Computed values

## cubic cesium tin tribromide
PBE results
V/N: 41 A^3/atom

## SnPb2Sm (P4/mmm, tetragonal)
LDA results
V/N: 26 A^3/atom

## Na2SbO3 (C2/m, monoclinic)
r2SCAN results
V/N: 12 A^3/atom

## Ni(OH)3·H2O (Pc, monoclinic)
r2SCAN+U+rVV10 results
V/N: 6 A^3/atom

## TcRbF5 (P4/mmm, tetragonal)
r2SCAN+rVV10 results
V/N: 18 A^3/atom

## Fe15Si8O32 (C2/m, monoclinic)
r2SCAN+U results
V/N: 10 A^3/atom

## AgCuF6 (R-3)
r2SCAN+rVV10 results
V/N: 12 A^3/atom

## Sc2Mg3Si3O12 (Ia-3d, cubic)
r2SCAN results
V/N: 10 A^3/atom

## NbAu3Te4 (P-43m, cubic)
r2SCAN+rVV10 results
V/N: 30 A^3/atom

## Zr4MnN2 (I4/mmm)
r2SCAN results
V/N: 16 A^3/atom

## HfCs2Te3 (C2/c, monoclinic), no spin
PBE results
V/N: 47 A^3/atom

## GaFeS3 (P63mc, hexagonal)
r2SCAN results
V/N: 22 A^3/atom